PBEsol ΔSCF on r2SCAN geometries gives Ag on Zr's site in monoclinic ZrO2 (space group P21/c) (charge -1, atom: Ag with 4 O at 1.96 to 2.04 Å, part of the defect) (remark: such values missed their lab check, which had only other elements; less sure, as charge may have moved towards the hole) an Ag 3d core-level binding energy shift relative to substitutional Ag on the Zr site in charge state -3 of 3.69 eV. PBEsol ΔSCF on r2SCAN geometries predicts that the Ag_Zn-Vac_O associate in zinc oxide (charge -1, atom: Ag with 3 O at 2.36 Å and 3 Zn at 2.55 to 2.56 Å, part of the defect) (remark: such values missed their lab check, which had only other elements) has an Ag 3d core-level binding energy shift relative to substitutional Ag on the Zn site in charge state -1 of 1.17 eV. PBEsol ΔSCF on r2SCAN geometries gives the point defect Agᵢ in m-hafnia (charge +1, atom: Ag with 6 O at 2.13 to 2.64 Å and 3 Hf at 2.57 to 2.84 Å, part of the defect) (remark: such values missed their lab check, which had only other elements) an Ag 3d core-level binding energy shift relative to substitutional Ag on the Hf site in charge state -3 of 3.38 eV.